DFT results

SnGa2Au2 in P63/mmc, No. 194 was studied in r²SCAN, where its bulk modulus equals 88 GPa. Within r²SCAN, CoNaGeO4 in P2/m, No. 10 is found to have a bulk modulus of 105 GPa. Within r2SCAN+U, Al3FeO6 in Pna21, No. 33 is found to have a bulk modulus of 210 GPa. Li7NS2 in P-3m1, No. 164 was studied in GGA-PBE, where its bulk modulus equals 40 GPa. NaB3CN2 in Amm2 was studied in r²SCAN, where its bulk modulus equals 110 GPa. Within r²SCAN, FeSeS in Pmn21, No. 31 is found to have a bulk modulus of 138 GPa. GdPt2Ge2 in C2/m was studied in r²SCAN, where its bulk modulus equals 141 GPa. CePt3 in Pm-3m was studied in GGA-PBE, where its bulk modulus equals 172 GPa. In2Au4Y3 in Amm2, No. 38 was studied in r²SCAN, where its bulk modulus equals 95 GPa. Within r2SCAN+U, Al2MnO5 in C2/c, No. 15 is found to have a bulk modulus of 229 GPa. sodium manganese dioxide in R-3, No. 148 was studied in r2SCAN+U, where its bulk modulus equals 104 GPa. CoTaGe in Pnma, No. 62 was studied in r²SCAN, where its bulk modulus equals 233 GPa. Zn3Ni2Sc in P6/mmm, No. 191 was studied in r²SCAN, where its bulk modulus equals 125 GPa. Pb2(SeO4)F2 in C2/c was studied in r2SCAN+rVV10, where its bulk modulus equals 72 GPa. Within r²SCAN, Cu2LaLiP2 in P-3m1, No. 164 is found to have a bulk modulus of 95 GPa. Within r2SCAN+rVV10, ZnLa2O2Cl4 in P-4m2, No. 115 is found to have a bulk modulus of 46 GPa.